Crystal; Space group; Theory; Magnetisation [T]
Na2LiUCl6; R3; r²SCAN+U; 0.14